First-principles data

Within PET-MAD-S 1.6 (machine-learned potential), Cd2Hg3Zn3Se8 (P3m1) is found to have a ΔHf of -0.58 eV atom⁻¹.